{"compound": "Zr2Ti3Ni2", "space_group": "C2/m, #12", "method": "r²SCAN", "remark": "metallic, and in good metals electrons carry most of the heat", "Pugh's ductility index (B/G)": 3.24, "longitudinal wave velocity [km s⁻¹]": 5.43, "v_t [km s⁻¹]": 2.54, "mean sound velocity v_m [km s⁻¹]": 2.86, "Debye temperature (Θ_D) [K]": 331, "minimal lattice thermal conductivity (k_min) [W/mK]": 0.88}
{"compound": "TaNi9As2", "space_group": "P4/mmm, #123", "method": "r²SCAN", "cell volume per atom [A^3/atom]": 12}
{"compound": "ordered FeSb0.5As1.5", "space_group": "Pm, #6", "method": "r²SCAN", "logarithmic volume derivative of the magnetic moment": 2.69, "K [GPa]": 92.7}
{"compound": "Ba2ZrTe4", "space_group": "P21/m", "method": "HSE06", "theoretical bandgap [eV]": 2.0}
{"compound": "Rb3Y2InO6", "space_group": "C2/m, #12", "method": "r²SCAN", "avg. Bader vol. (Rb) [Å³]": 22.3, "avg. Bader vol. (Y) [Å³]": 12.7, "avg. Bader vol. (In) [Å³]": 12.8, "avg. Bader vol. (O) [Å³]": 15.6}
{"compound": "Suzuki-type Na6MgBr8", "method": "r2SCAN+rVV10", "G-modulus [GPa]": 13.1, "Young's modulus [GPa]": 32.6, "negative ratio of transverse to axial strain": 0.24, "mass density [g/cc]": 3.31, "K [GPa]": 21.2, "universal anisotropy factor A_U": 0.30}
{"compound": "FeAl", "space_group": "P4/mmm, #123", "method": "r²SCAN", "logarithmic volume derivative of the magnetic moment": 1.70, "K [GPa]": 103, "experiment": "FeAl (B2, Pm-3m): bulk modulus = 150 GPa"}
{"compound": "SrZn2Al", "space_group": "Pnma, #62", "method": "r²SCAN", "hyperbolic bandwidth [eV]": 0.00, "mean interband ε″ (800–2500 nm)": 29}
{"compound": "Hf2Zn3Ga3", "space_group": "Pmmm, #47", "method": "r²SCAN", "Hf-5d N(E_F) per eV per Hf atom": 0.53, "Zn-3d N(E_F) per eV per Zn atom": 0.010, "Ga-4s N(E_F) per eV per Ga atom": 0.011, "Ga-4p N(E_F) per eV per Ga atom": 0.14}
{"compound": "C26H40O2", "space_group": "P-1", "method": "r2SCAN+rVV10", "m_e* [m_e]": 9.60}
{"compound": "Sr2BeHfS5", "space_group": "Cmc2_1, #36", "method": "r²SCAN", "avg. Bader vol. (Sr) [Å³]": 18.3, "avg. Bader vol. (Be) [Å³]": 2.2, "avg. Bader vol. (Hf) [Å³]": 12.3, "avg. Bader vol. (S) [Å³]": 29.5}
{"compound": "Gd3NpO4Br4", "space_group": "Amm2, #38", "method": "r2SCAN+rVV10", "energy separation to the next valence band of the same spin [eV]": 0.00}